| compound | system | method | partial charge on Sc from IAO population analysis [e] | intrinsic atomic orbital charge on the glycinate ligand [e] | IAO group charge averaged over the water ligands [e] | q_IAO(OH ligand) [e] | maximum hydrogen IAO charge [e] |
|---|---|---|---|---|---|---|---|
| aqueous [Sc(C2H5NO2)(OH)(H2O)4]²⁺ | pentagonal bipyramidal, singlet, ligand bound by 2 carboxyl O, protonated at amine N; ligand, in any protonation state: glycinate | ωB97M-V/SMD//B3LYP-D4 with no outer waters | 1.40 | 0.38 | 0.18 | -0.48 | 0.438 |